Calculated properties

Formula & Space group & Case & Functional & Theoretical min. direct gap [eV] \\
\hline
ordered Hg0.25Zn0.75S & P3m1 & +2% (0001) biaxial strain & LDA & 0.683 \\